{"formula": "SiHN(CH3)2(ads) → N(CH3)2(ads) + SiH(ads) on C49-TiSi2(021) (Si termination, a < c < b)", "xc": "rev-vdW-DF2", "TS N···Si distance (bond cleavage) [angstrom]": 2.36, "imaginary frequency of the transition state (magnitude, rigid slab) [cm^-1]": 127, "net Bader charge on the adsorbate in the activated complex [e]": -0.73, "ZPE difference between transition state and initial state [eV]": -0.04}
{"formula": "the reaction SiIN(C(CH3)(NCH3))(CH3)* → Me-amd* + SiI* on Co/Si-terminated CoSi(100)", "case": "Me-amd: N,N'-dimethylacetamidinate", "xc": "rev-vdW-DF2", "remark": "close to its periodic image, so may depend on the cell's size", "TS N···Si distance (bond cleavage) [angstrom]": 2.25, "imaginary frequency of the transition state (magnitude, rigid slab) [cm^-1]": 26, "net Bader charge on the adsorbate in the activated complex [e]": -0.41, "ZPE difference between transition state and initial state [eV]": -0.03}